[HSE06 on r2SCAN geometries] amorphous InGaZnO4 of low density (4.75 g/cm³), O atom (bonded to 2 In and 1 Ga; 2.89 Å from the defect) at an O vacancy (charge +2; the missing O was bonded to 2 In and 1 Zn; nearest metals In at 2.5 Å, Zn at 2.6 Å, In at 2.7 Å, Ga at 3.3 Å and Ga at 3.6 Å) (remark: such values missed their lab check; a learned potential made the glass; the structure isn't a minimum in HSE06; includes a lasting rearrangement of the glass): oxygen-17 quadrupolar coupling C_Q = 7.22 MHz
[LAK on r2SCAN geometries] non-crystalline In–Ga–Zn oxide with [In]:[Ga]:[Zn] = 2:2:1, O atom (bonded to 2 In and 1 Ga at 1.90 to 2.10 Å), defect-free, quenched sample 5 (remark: such values missed their lab check; a learned potential made the glass): oxygen-17 quadrupolar coupling C_Q = 4.51 MHz